First-principles data

[r²SCAN] silicon carbide (Pnnm), at 9 GPa: largest C–ligand distance in the first coordination shell = 1.591 Å, ΔV/V0 = -3.895 %
[r²SCAN] aluminum tetraoxycarbide (Cmc21), +2% uniaxial strain parallel to [010]: largest C–ligand distance in the first coordination shell = 1.960 Å, average Poisson strain = -0.519 %